## Zr (P6<sub>3</sub>/mmc)
r2SCAN results
real permittivity ε′ at 633 nm: -0.69
Im(ε) at 633 nm: 21

## DyCo4B (P6/mmm)
r2SCAN results
real permittivity ε′ at 633 nm: -6.0
Im(ε) at 633 nm: 23

## Ba<sub>2</sub>Pt<sub>2</sub>Ag (Immm)
r2SCAN results
real permittivity ε′ at 633 nm: 4.2
Im(ε) at 633 nm: 14

## Sc<sub>2</sub>Au<sub>2</sub>Al (P4/mbm)
r2SCAN results
real permittivity ε′ at 633 nm: -3.4
Im(ε) at 633 nm: 16